Q: What does DD-RSH-CAM give for K$_{\mathrm{Sn}}$ in tetragonal rutile stannic oxide?
A: The r$_{min}$(K–O), charge state q = +1 is 2.26 Å, the off-centre displacement of the K atom at charge +1 is 0.50 Å, the r$_{min}$(K–O), charge state q = -1 is 2.31 Å, the off-centre displacement of the K atom at charge -1 is 0.29 Å, the r$_{min}$(K–O), charge state q = -2 is 2.31 Å and the off-centre displacement of the K atom at charge -2 is 0.22 Å.

Q: What does a mean-field microkinetic model on r2SCAN+rVV10//rev-vdW-DF2 (worse than guessing on published processes) give for thermal ALD of RuSi on Ru/Si-terminated CsCl-type RuSi(110) from Ru(C6H6)(chd), then Si2H6 (doses: 10 Pa for 2 s then 100 Pa for 10 s, with 5 s purges, chd: 1,3-cyclohexadiene) (remark: this model missed its lab check; growth from the precursor alone may be false; the model has no sink for the precursor's carbon, so any that stays limits growth; no growth of RuSi, with solid SiC favoured; that may be false, as this functional puts deposition too far uphill; not yet steady)?
A: The net areal density of Ru atoms added per cycle at 400 °C is 0.012 atoms/nm² and the net areal density of Si atoms added per cycle at 400 °C is 0.018 atoms/nm².

Q: What does PBE0-D3(BJ) give for gaseous La(tBu)Cl2?
A: The d(La-C), centre to ligand is 2.388 Å, the d(La-Cl), centre to ligand is 2.607 Å, the q$_{IAO}$ of the central La is 1.08 e and the net Bader charge on the La center is 1.95 e.

Q: What does LAK on r2SCAN geometries give for a Ga atom (with a share of the trapped electrons; neighbours O at 1.88, 1.91 and 2.01 Å; nearest metal Ga at 2.64 Å; 1.57 Å from the defect) at an O vacancy (charge 0; the missing O was bonded to 3 Ga; nearest metals Ga at 1.6 Å, Ga at 1.6 Å, Ga at 2.3 Å, Ga at 3.3 Å and Ga at 3.7 Å) in a-GaZnO (Ga:Zn = 5:1) (remark: such values missed their lab check; a learned potential made the glass)?
A: The ⁷¹Ga NMR quadrupolar coupling parameter C_Q is -23.7 MHz and the EFG asymmetry parameter η is 0.80.

Task: estimate the optB88-vdW//rev-vdW-DF2 result for the (211) surface of Ir (space group Fm-3m) (remark: not checked against measurements).
Answer: surface energy per unit area 2.88 J/m^2

Q: What does r2SCAN meta-GGA give for an O atom (bonded to 4 In; 2.78 Å from the defect) at an O vacancy holding one H (charge +1; as H on metal; the missing O was bonded to 4 In; nearest metals In at 2.1 Å, In at 2.2 Å, In at 2.3 Å, In at 2.6 Å and In at 3.5 Å) in amorphous In-Ga-Zn oxide (In:Ga:Zn = 10:1:1) (remark: not checked against measurements; a learned potential made the glass; without the cell's charged background, about 0.2 eV higher per unit of positive charge; with the core hole its sign may differ)?
A: The initial-state chemical shift of the O 1s binding energy from its mean in the defect-free film is -0.04 eV and the O 1s binding energy shift in the initial-state approximation, relative to the same atom without the defect is -0.12 eV.

Task: estimate the HSE06 at r2SCAN's lattice result for Ge$_{\mathrm{Al}}$–C$_{\mathrm{Al}}$ in α-aluminium oxide (space group R$\bar{3}$c) (charge state +2, C3 symmetry).
Answer: mean C–O distance (defect C to 3 O neighbours) 1.292 Å

Task: estimate the rev-vdW-DF2 result for TiF$_{3}$* on Si-terminated C54-TiSi$_{2}$(111) (remark: this method missed its lab check on binding energies).
Answer: ΔG$_{ads}$ (harmonic approximation, 200 °C, 10 Pa) -0.51 eV, ΔG$_{ads}$ (harmonic approximation, 300 °C, 10 Pa) -0.26 eV and ΔG$_{ads}$ (harmonic approximation, 400 °C, 10 Pa) -0.02 eV